- GaAl<sub>4</sub>As<sub>5</sub> (I-4m2, #119): DFT (PBEsol) lowest Γ-point phonon frequency excluding acoustic modes (imaginary reported as negative) 64.14 1/cm